Calculated properties

At the BEEF-vdW against the same mixture relaxed again level, Hf₂Zr₂N₃ [C2/m, #12] (compare: mixture) shows a formation energy from competing phases (BEEF-vdW) of 19 meV atom⁻¹.